First-principles data

Crystal, System, Method, Remark, Barrier to hop into a neighbouring Ru vacancy [eV]
Mo atom occupying an Ru site in amorphous Ru50Zr50, site-averaged, PBEsol on r²SCAN geometries, not checked against measurements; a learned potential made the glass; sites were chosen for an easy hop of the host's atom, 1.12
Cu atom occupying an Ru site in amorphous Ru72B28, site-averaged, RPBE on r²SCAN geometries, not checked against measurements; a learned potential made the glass; sites were chosen for an easy hop of the host's atom, 0.36